DFT results

Crystal	Theory	Remark	Result
Cl diffusion along the Σ7 (321)[-111] symmetric tilt grain boundary in fcc Ir	DFT (PBEsol)	the same calculation in r2SCAN missed its lab check	substitutional Cl energy relative to the most stable Cl site there 0.00 eV; substitutional chlorine–iridium vacancy pair energy relative to the most stable chlorine state there 0.24 eV
reaction HI* + O* → OH* + I* on Sc/Si-terminated ScSi(010) (axes c < a < b)	r2SCAN+rVV10//rev-vdW-DF2	not checked against measurements	surface reaction energy ΔE, each adsorbate in its own cell -2.55 eV